Computed values

1. Al(CH3)Cl2* on Co(0001): detailed balance with unit sticking on RPBE//rev-vdW-DF2 (remark: the same calculation in rev-vdW-DF2 missed its lab check on binding energies; a bond is so stretched that an adsorbate may be little more than its pieces; some starts fell apart, so it may be short-lived) log10 of the desorption rate constant in s⁻¹ at 200 °C 11.9, log10 of the desorption rate constant in s⁻¹ at 300 °C 12.6, log10 of the desorption rate constant in s⁻¹ at 400 °C 13.1
2. Al(C2H5)2Cp adsorbed on Al-terminated NiAl(100): detailed balance with unit sticking on optB88-vdW//rev-vdW-DF2 (remark: the same calculation in rev-vdW-DF2 missed its lab check on binding energies; an adsorbate's ring lies on the surface, and has nearly left its metal) log10 of the desorption rate constant in s⁻¹ at 200 °C -11.9, log10 of the desorption rate constant in s⁻¹ at 300 °C -6.3, log10 of the desorption rate constant in s⁻¹ at 400 °C -2.4
3. CO* on Al-terminated Ni2Al3(10-11): detailed balance with unit sticking on RPBE//rev-vdW-DF2 (remark: the same calculation in rev-vdW-DF2 missed its lab check on binding energies) log10 of the desorption rate constant in s⁻¹ at 200 °C 9.2, log10 of the desorption rate constant in s⁻¹ at 300 °C 10.5, log10 of the desorption rate constant in s⁻¹ at 400 °C 11.4
4. Al(C2H5)Cl2 adsorbed on Al/Ru-terminated RuAl(110): detailed balance with unit sticking on RPBE//rev-vdW-DF2 (remark: the same calculation in rev-vdW-DF2 missed its lab check on binding energies) log10 of the desorption rate constant in s⁻¹ at 200 °C 7.4, log10 of the desorption rate constant in s⁻¹ at 300 °C 9.2, log10 of the desorption rate constant in s⁻¹ at 400 °C 10.5
5. MoOBr on a tetragonal MoSi2(110) surface terminated by both Mo and Si atoms: detailed balance with unit sticking on RPBE//rev-vdW-DF2 (remark: the same calculation in rev-vdW-DF2 missed its lab check on binding energies) log10 of the desorption rate constant in s⁻¹ at 200 °C -24.4, log10 of the desorption rate constant in s⁻¹ at 300 °C -16.9, log10 of the desorption rate constant in s⁻¹ at 400 °C -11.7
6. Al(CH3)F2 adsorbed on Al-terminated D023-ZrAl3(110): detailed balance with unit sticking on r²SCAN+rVV10//rev-vdW-DF2 (remark: the same calculation in rev-vdW-DF2 missed its lab check on binding energies) log10 of the desorption rate constant in s⁻¹ at 200 °C -5.9, log10 of the desorption rate constant in s⁻¹ at 300 °C -1.8, log10 of the desorption rate constant in s⁻¹ at 400 °C 1.0
7. CoH(PF3)4* on Co/Si-terminated CoSi2(110): detailed balance with unit sticking on optB88-vdW//rev-vdW-DF2 (remark: the same calculation in rev-vdW-DF2 missed its lab check on binding energies) log10 of the desorption rate constant in s⁻¹ at 200 °C 10.3, log10 of the desorption rate constant in s⁻¹ at 300 °C 11.5, log10 of the desorption rate constant in s⁻¹ at 400 °C 12.3
8. Al(Me-amd)Cl2 adsorbed on Al/Cu-terminated η2-CuAl(001) (axes b < c < a), Me-amd: N,N'-dimethylacetamidinate: detailed balance with unit sticking on optB88-vdW//rev-vdW-DF2 (remark: the same calculation in rev-vdW-DF2 missed its lab check on binding energies) log10 of the desorption rate constant in s⁻¹ at 200 °C -2.4, log10 of the desorption rate constant in s⁻¹ at 300 °C 1.4, log10 of the desorption rate constant in s⁻¹ at 400 °C 4.1
9. SiI3OCH(CH2N(CH3)2)(CH3) adsorbed on NiSi(010) with mixed Ni/Si termination (lattice axes ordered b < a < c): detailed balance with unit sticking on optB88-vdW//rev-vdW-DF2 (remark: the same calculation in rev-vdW-DF2 missed its lab check on binding energies; the surface itself rearranges) log10 of the desorption rate constant in s⁻¹ at 200 °C 1.2, log10 of the desorption rate constant in s⁻¹ at 300 °C 4.4, log10 of the desorption rate constant in s⁻¹ at 400 °C 6.6
10. Al(Me-amd)(C2H5)2 adsorbed on Al-terminated θ-CuAl2(001), Me-amd: N,N'-dimethylacetamidinate: detailed balance with unit sticking on optB88-vdW//rev-vdW-DF2 (remark: the same calculation in rev-vdW-DF2 missed its lab check on binding energies) log10 of the desorption rate constant in s⁻¹ at 200 °C 1.4
11. CH3NH2* on Si/Ti-terminated Ti5Si3(0001): detailed balance with unit sticking on RPBE//rev-vdW-DF2 (remark: the same calculation in rev-vdW-DF2 missed its lab check on binding energies; the program warned about an electronic state) log10 of the desorption rate constant in s⁻¹ at 200 °C 8.4, log10 of the desorption rate constant in s⁻¹ at 300 °C 9.7, log10 of the desorption rate constant in s⁻¹ at 400 °C 10.7
12. OCHCHCO* on Rh(100): detailed balance with unit sticking on RPBE//rev-vdW-DF2 (remark: the same calculation in rev-vdW-DF2 missed its lab check on binding energies) log10 of the desorption rate constant in s⁻¹ at 200 °C 6.1, log10 of the desorption rate constant in s⁻¹ at 300 °C 8.5, log10 of the desorption rate constant in s⁻¹ at 400 °C 10.1
13. [CH3][N]1[SiH]2[N]([CH3])[C]12[CH3] adsorbed on Ni(111): detailed balance with unit sticking on r²SCAN+rVV10//rev-vdW-DF2 (remark: the same calculation in rev-vdW-DF2 missed its lab check on binding energies; some starts fell apart, so it may be short-lived) log10 of the desorption rate constant in s⁻¹ at 200 °C -23.0, log10 of the desorption rate constant in s⁻¹ at 300 °C -15.9, log10 of the desorption rate constant in s⁻¹ at 400 °C -10.9
14. CH3CH2CH3* on Ir(100): detailed balance with unit sticking on optB88-vdW//rev-vdW-DF2 (remark: the same calculation in rev-vdW-DF2 missed its lab check on binding energies) log10 of the desorption rate constant in s⁻¹ at 200 °C 9.9, log10 of the desorption rate constant in s⁻¹ at 300 °C 10.8, log10 of the desorption rate constant in s⁻¹ at 400 °C 11.4
15. SiF3CH3* on Pt(111): detailed balance with unit sticking on r²SCAN+rVV10//rev-vdW-DF2 (remark: the same calculation in rev-vdW-DF2 missed its lab check on binding energies) log10 of the desorption rate constant in s⁻¹ at 200 °C 11.3, log10 of the desorption rate constant in s⁻¹ at 300 °C 11.9, log10 of the desorption rate constant in s⁻¹ at 400 °C 12.3
16. SiH2F2 adsorbed on Si-terminated Mo5Si3(110): detailed balance with unit sticking on rev-vdW-DF2 (remark: this method missed its lab check on binding energies) log10 of the desorption rate constant in s⁻¹ at 200 °C 4.3, log10 of the desorption rate constant in s⁻¹ at 300 °C 6.5, log10 of the desorption rate constant in s⁻¹ at 400 °C 7.9